Calculated properties

At the HSE06 level, the (110) surface of W2Mo (space group I4/mmm) (11.1 Å film) shows a calculated band gap of 0.00 eV.
According to GW (G0W0@HSE06), Rb<sub>4</sub>Cs<sub>4</sub>Te<sub>3</sub>Se (space group I4mm, tetragonal) has a calculated band gap of 3.36 eV.
According to HSE06, the (1 1 0) surface plane of Fe<sub>2</sub>CoPd<sub>3</sub> intermetallic (space group P4/mmm, tetragonal) (7.5 Å film) has a calculated band gap of 0.00 eV.
At the HISS level, ordered Cd<sub>0.6</sub>Zn<sub>0.4</sub>S(1 0 0) (space group C2, monoclinic) (8.9 Å film) shows a calculated band gap of 2.75 eV.
According to optPBE-vdW, the (0001) surface of NiSn3 (space group P63/m) (7.9 Å film) has a calculated band gap of 0.00 eV.
At the r²SCAN+D3(BJ) level, the (11-20) surface of Mg5Zn (space group P-6m2) (9.4 Å film) shows a calculated band gap of 0.00 eV.
According to LDA (VWN), a (11-20) thin film of calcium silver gold arsenide Ca<sub>2</sub>AgAuAs<sub>2</sub> (about 9 Å thick, with Hg for the outermost Ag) has a calculated band gap of 0.00 eV.
According to MS-B86bl, ordered Hf<sub>2</sub>Se<sub>0.5</sub>S<sub>0.5</sub> (space group Amm2, orthorhombic) has a calculated band gap of 0.00 eV.
According to PBEsol+D3, ordered HgSe<sub>0.5</sub>Te<sub>0.5</sub>(0 1 0) (space group Pmn2<sub>1</sub>, orthorhombic) (9.0 Å film) has a calculated band gap of 0.58 eV.
At the HSE06 level, the (010) surface of YSc5S6 (space group C2/m) (11.0 Å film) shows a calculated band gap of 0.00 eV.
At the HSE12 level, the (10-10) surface plane of barium lanthanum selenide BaLa<sub>2</sub>Se<sub>3</sub> (space group P-3m1, trigonal) (15.0 Å film) shows a calculated band gap of 0.00 eV.
At the HSE06 level, ScRuC2 (space group P4/nmm) shows a calculated band gap of 0.00 eV.